First-principles data

| compound | system | functional | remark | out-of-plane E-field in the film (negative if depolarizing) [MV/cm] |
|---|---|---|---|---|
| (001)-oriented polar orthorhombic Hf0.5Zr0.5O2 (space group Pca2_1) between short-circuited (110)-oriented tungsten electrodes | 8 cation planes thick, ordered alloy, bcc W strained to fit the film, abrupt single-domain model, polarization counted from cubic fluorite, with Hf in place of all the outermost cations at its top interface, polarized toward the top interface | LDA on r²SCAN+rVV10 geometries | not checked against measurements | 2.3 |
| (0001)-oriented wurtzite Al0.67Sc0.33N between short-circuited titanium-terminated TiN(111) electrodes | 8 cation planes thick, ordered alloy with zigzag chains of the rarer cation, rock-salt TiN strained to fit the film, single domain, with In in place of all the outermost cations at its top interface, polarized toward the top interface | PBEsol on r²SCAN+rVV10 geometries | not checked against measurements; the electrode is strained by up to 5.6%; an interface reacted | 3.0 |
| Mo(110)/wz-Al0.67Sc0.33N(0001)/Mo(110) heterostructure under short-circuit conditions | 8 cation planes thick, ordered alloy with zigzag chains of the rarer cation, bcc Mo strained to fit the film, single domain, with In in place of all the outermost cations at its top interface, polarized away from the top interface | PBEsol on r²SCAN+rVV10 geometries | not checked against measurements; an interface reacted | -0.5 |
| a shorted capacitor of polar (Pca21) Hf0.5Zr0.5O2 (001) between Mo(001) electrodes | 8 cation planes thick, ordered alloy, bcc Mo strained to fit the film, abrupt single-domain model, polarization counted from cubic fluorite | TASK on r²SCAN+rVV10 geometries | not checked against measurements; the electrode is strained by up to 5.6% | 2.7 |